At the r2SCAN level, hexagonal YCuPb [P6_3mc] shows a bulk modulus K of 77 GPa.
According to HSE06, tetragonal Mg3MnTe4 [P-4m2] has a calculated smallest direct band-gap energy Eg,dir of 3.28 eV.
At the r2SCAN level, trigonal Nb7S8 [P3m1] shows an enthalpy of formation of -1.2 eV atom⁻¹.
At the r2SCAN level, chalcopyrite CuAlS2 [I-42d] shows an enthalpy of formation of -1.0 eV atom⁻¹.
According to optB86b-vdW, triclinic PdSeI2 [P-1] has a ρ_calc of 6.23 g/cm3 and a formation energy with respect to competing phases of 26 meV/atom.
At the derived from r2SCAN and from diffusion Monte Carlo on cohesion (with LDA's fixed nodes) level, MgAl2S4 [Fd-3m] shows a cohesive energy per unit volume from diffusion Monte Carlo of 0.229 eV/Å³.
According to diffusion Monte Carlo on cohesion (with LDA's fixed nodes), Cs3Ca2I2Br5 [I4/mmm] has an atomisation energy per atom calculated with diffusion QMC of 3.47 eV atom⁻¹.
According to PBEsol+DMFT at 600 K, orthorhombic Mn2SiB2 [Cmmm] (double counting: following, bands: pbesol, kelvin: 600) has a magnetic-ion contribution to the states at the poorer edge of the DMFT gap (0 if there is no gap or a wide band sets it) of 0.00 %.
According to diffusion Monte Carlo on cohesion (with LDA's fixed nodes), orthorhombic ClF3 [Pnma] has an atomisation energy per atom calculated with diffusion QMC of 1.47 eV atom⁻¹.
At the HSE06 level, orthorhombic RbSc2F7 [Cmmm] shows a calculated band gap of 8.3 eV.
At the r2SCAN, under hydrostatic pressure level, hexagonal ZrFe3 [P6_3/mmc] shows a hydrostatic bulk modulus of 147.8 GPa.
At the G₀W₀@HSE06 with spin-orbit coupling level, K2PdAs2 [Cmcm] shows an E_inv (G0W0, negative for inverted bands) of 1.61 eV and a G₀W₀ margin of the topological class of 1.61 eV.